First-principles data

When CeHg2In3Br6 [C2/m] is calculated with r2SCAN+U, the μ_0M is 0.026 T.